DFT results

Cu₄Au in C2/m, #12
functional: DFT-r2SCAN
nearest-neighbour Cu–Cu distance: 2.50 Å
shortest Cu–Au bond length: 2.63 Å

Sr2UNpN6 in C2/m
functional: DFT-r2SCAN
absorption cross section per unit volume of a small sphere in water from 400 to 700 nm: 13 μm²/μm³
absorption cross section per unit volume of a small sphere in water from 700 to 1350 nm: 5.6 μm²/μm³

ZrTa₂Ru₂ in Cmcm, #63, 99Ru Mössbauer spectrum
functional: DFT-r2SCAN
average Mössbauer isomer shift (IS) referenced to ruthenium metal: -0.02 mm/s

ZrIrSi₂ in Cmcm, #63
functional: DFT-r2SCAN
CIELAB lightness: 75
color coordinate a*: 0.00
b* (CIELAB color): -1
colour coordinate C* (CIELAB): 1